## Ni2 Pd1 Sn4 (110) (C2/m, monoclinic), 3.9 Å thin film
MACE-MPA-0 (machine-learned potential) results
γ_surf: 0.9 J/m²

## chromium monogermanide (10-10) (P6/mmm, hexagonal), 10.0 Å thin film
HSE06 results
remark: doubtful: it includes the strain energy of another functional's geometry
γ_surf: 1.9 J/m²